{"compound": "Sc2FeSi2", "space_group": "C2/m", "system": "aluminum on the silicon site (3-fold site), substituted fraction x = 1/12", "method": "r²SCAN+SOC", "electronic density of states near the Fermi level (within about 0.4 eV) [states/eV per atom]": 0.599}
{"compound": "titanium(III) sulfide (Ti2S3)", "space_group": "R-3", "method": "AM05", "electronic density of states near the Fermi level (within about 0.4 eV) [states/eV per atom]": 0.663}